With HSE06+D3, we obtain for Ga₂MgSe₄ (P4̄2m) a net spin moment of 0.00 Bohr magnetons per atom.

With r²SCAN, we obtain for Sc₂CuPS₂ (R3m) a heat of formation of -1.55 eV per atom.

With r2SCAN+D4, we obtain for HfNBr (Pmmn) a theoretical electronic band gap of 2.52 eV.

Calculations on tetrakis(dimethylamino)titanium (TDMAT) at a process temperature of 250 °C with B3LYP-D3(BJ) energies with OrbMol vibrations in transition-state theory yield a log10 of the oxide selectivity of 8.23.

Calculations on the (103) surface of Pt2IrGa (P4/nmm) with r²SCAN yield a γ_surf of 1.53 J/m².

With HSE with exchange set by host (25% Si, 33% Ge), we obtain for silicon alloyed with 10% germanium and grown at 800 °C with 10^19.25 gallium atoms per cubic centimeter a log₁₀(p/cm⁻³) of 19.25 and a supersaturation expressed as a chemical potential difference of -0.0773 eV.

Calculations on Dy5Pd2Cd (I4/mcm) with r²SCAN yield a calculated density of 9.26 g/cm3, an E_compound − E_competing phases of 38 meV atom⁻¹ and a total DOS at the Fermi energy of 0.94 per eV per atom.

Calculations on the (211) surface of Ca6GaSbO2 (Fm-3m) with r²SCAN yield a γ_surf of 0.88 J/m².

Calculations on BPSe₂S₂ (P4̄) with G0W0 from r2SCAN yield a lowest direct r2SCAN+G0W0 bandgap of 2.96 eV.

Calculations on WB (I4₁/amd) with r²SCAN yield a volume of 14.6 Å^3/atom.

With our DFT code (PBE-D4), we obtain for Rh2(acetylenedicarboxylate)(acetylenedicarboxylate)(pyrazine) an Eb(CF₄) of 21.3 kJ/mol, an Eb(NF₃) of 16.9 kJ/mol, an Eb(CHF₃) of 29.2 kJ/mol and a Df of 5.7 Å.

Calculations on Na4Mg3Sb2O10 (P1) with r²SCAN yield a volume of 11.6 Å^3/atom.

With BEEF-vdW against the same mixture, we obtain for BeBaSi (P6₃/mmc) (compare: mixture) a formation energy from competing phases (BEEF-vdW) of 131 meV atom⁻¹.

With PBE, we obtain for NbSnS₂ (P6₃/mmc) a calculated density of 5.34 g/cm3, an E_compound − E_competing phases of -5 meV atom⁻¹, an E_coh of 4.97 eV per atom and a total DOS at the Fermi energy of 0.28 per eV per atom. Measurements on it find a density of 5.51 g/cm³ (X-ray density, X-ray powder diffraction).

Calculations on 10^20.55 cm⁻³ Nb-doped WS₂ from growth at 900 °C and anion share 0.8 with VASP (PBEsol) yield a log₁₀(p/cm⁻³) of 20.55, an acceptor ionisation energy of 0.110 eV and a supersaturation expressed as a chemical potential difference of -0.183 eV.

Calculations on the Sc/AlN/GaN heterostructure with a 14-monolayer barrier and In in plane 4 of the channel under −1.4% strain with PBEsol (remark: planes in order from the GaN) yield a sheet density of 40.2 10¹²/cm², a mean height of the potential barrier of 1.38 eV, a minimum intralayer buckling δ_min of the nitride planes of 0.58 Å, a depth of the 2DEG in the channel of 7.57 Å and an energy spacing of the quantised sub-bands of 1.05 eV.

With VASP (PBEsol with hybrid band edges), we obtain for 10^19.15 cm⁻³ Zn-doped GaAs from growth at 800 °C and anion share 0.5 a log₁₀(p/cm⁻³) of 19.15, a base-10 logarithm of the compensating charge per cubic centimeter of 15.57, a log10 dopant solubility [cm^-3] of 19.91 and a supersaturation expressed as a chemical potential difference of -0.328 eV.

With r2SCAN+rVV10, averaged at 300 K, we obtain for AlTlF₆ (P4₂/m) an avg. mh* of 3.71 m_0.

Calculations on Y₈Sb₇(100) (Fm3̄m) with r²SCAN yield a γ_surf of 0.59 J/m².

With r2SCAN+D4, we obtain for CdGe2I6 (P-31m) a volume of 36.4 Å^3/atom.

Calculations on interstitial H in Ca5YPt2 (P-1) with r²SCAN yield a single-atom hydrogen binding energy in the host of 0.91 eV, a relaxation volume Ω_rel of an interstitial hydrogen atom of -15.7 Å^3 and a M_tot(host cell + one H atom) − M_tot(host cell) of 0.00 Bohr magnetons.

Calculations on TlBiSb2O8 (C2) with r2SCAN+rVV10 yield a calculated density of 8.18 g/cm3, an E_compound − E_competing phases of 78 meV atom⁻¹ and an E_coh of 4.15 eV per atom.

With r2SCAN+rVV10, we obtain for Hf₂Te (C2/m) a theoretical electronic band gap of 0.00 eV.

Calculations on CdSc₃O (Pm3̄m) with r²SCAN yield a calculated density of 5.04 g/cm3, an E_compound − E_competing phases of -67 meV atom⁻¹, an E_coh of 4.72 eV per atom and a total DOS at the Fermi energy of 0.45 per eV per atom.